{"compound": "Ce-doped polar orthorhombic HfO2 (Pca2₁) with Ce on 6.25% of cation sites", "system": "(111) film at +2% biaxial strain, one quasi-random Hf30Ce2O64 cell, uniform polarization reversal with oxygen crossing the cation planes, through Pbcm", "method": "HSE06 on r²SCAN+rVV10 geometries", "remark": "not checked against measurements", "switching barrier [meV per formula unit]": 206.0}